First-principles data

PtCo2Fe9 (P4/mmm), neutral platinum antisite on the iron site (next to 4 Co and 10 Fe), 24-atom cell, from the pure elements / hybrid DFT (HSE06) (remark: doubtful: it includes the strain energy of another functional's geometry) / defect formation energy: -0.36 eV
Sn2ZnY (100) (P4/nmm), 6.5 Å film / DFT (r2SCAN) / work function: 4.21 eV
SnIn3 (100) (I4/mmm), 7.0 Å film / DFT (PBEsol) (remark: doubtful) / density of states within about 0.2 eV of the Fermi level: 0.622 states/eV per atom
ScLaO3 (R-3) / DFT (PBEsol) / elastic constant C44: 46.57 GPa / Poisson's ratio (Hill average): 0.346 / longitudinal speed of sound in a polycrystal: 6.017 km/s / transverse speed of sound in a polycrystal: 2.921 km/s / elastic Debye temperature: 404.9 K
FeZrSb (P6_3mc) / PET-OMat-S (machine-learned potential) / energy of formation: -0.41 eV/atom
CuSr2O3 (Immm), sodium substituting for strontium, 1 in 10 / DFT (PBEsol) / substitution energy: 2.92 eV
TiGeO4 (Pmmm), nitrogen substituting for oxygen (next to 1 Ge and 2 Ti), 1 in 24 / r2SCAN+rVV10 / computed widest gap near the Fermi level: 1.355 eV / computed gap between filled and empty levels: 1.355 eV
Zr6TiV3Ag2 (I4mm) / DFT (PBEsol) (remark: doubtful) / net moment: 0.04 μB/atom
Al2Cu5Ni (P4/mmm), neutral aluminum-site vacancy (next to 8 Cu and 4 Ni), 32-atom cell, from the pure elements / hybrid DFT (HSE06) (remark: doubtful: it includes the strain energy of another functional's geometry) / defect formation energy: 2.59 eV
In3MgCa4 (R-3m), gallium substituting for indium (14-fold site), 1 in 12 / DFT (PBEsol) / density of states within about 0.4 eV of the Fermi level: 0.511 states/eV per atom
TaMn2Co3 (Cmmm), (010) surface, 6.2 Å film / PBEsol+SOC / work function: 4.72 eV
Sb6SeTe8, sheet / vdW-DF3-opt2 / ionization energy: 5.21 eV
GaRh2LaGe (I4mm), indium substituting for gallium, 1 in 5 / DFT (PBEsol) / density of states within about 0.4 eV of the Fermi level: 0.507 states/eV per atom
ZrSnO4 (I-4m2), (100) surface, 4.0 Å film / DFT (r2SCAN) / surface energy: 1.00 J/m2
Au3Ag3O4 (R-3m) / MACE-MPA-0 (machine-learned potential) / shear modulus (Hill average): 11.80 GPa / Young's modulus (Hill average): 32.57 GPa / elastic constant C11: 75.53 GPa / elastic constant C12: 48.59 GPa / elastic constant C13: 27.72 GPa / elastic constant C33: 58.96 GPa
ordered In0.5Al0.5Sb (Pm), neutral aluminum self-interstitial, 48-atom cell / hybrid DFT (HSE06) / computed widest gap near the Fermi level: 1.008 eV / computed gap between filled and empty levels: 0.000 eV